At the r²SCAN + Boltzmann transport level, Au2Be (space group I4/mmm) (remark: this method missed its lab check) shows a phonon-limited resistivity at 373 K (along a) of 10.6 μΩ cm, a phonon-limited resistivity at 373 K (along c) of 10.5 μΩ cm and a phonon-limited resistivity at 373 K (averaged over directions) of 10.5 μΩ cm.